First-principles data

At the r2SCAN+rVV10 level, a film of Na(110) on LaAlO3(11−20) shows a vertical distance across the interface of 1.73 angstrom.

According to r2SCAN+rVV10, a film of Cr(110) on rutile-structured TiO2(110) has a vertical distance across the interface of 1.20 angstrom.

At the r2SCAN+rVV10 level, Au(111) on HfO2(100) (polar orthorhombic hafnia structure) shows a vertical distance across the interface of 2.32 angstrom.

According to r2SCAN+rVV10, TiAl(101) on ZrO2(110) (polar orthorhombic hafnia structure) has a vertical distance across the interface of 1.09 angstrom.